DFT-r2SCAN predicts that Ca2MgRh2In3 in Cm has an E_form of -0.58 eV/atom.
DFT-r2SCAN predicts that Zn5Ir2Sr in No. 71 has an E_form of -0.28 eV/atom.
DFT-r2SCAN gives Zn2Au9Ca3 in No. 71 an E_form of -0.55 eV/atom.
DFT-r2SCAN predicts that Ga2Co3Hf in No. 65 has an E_form of -0.30 eV/atom.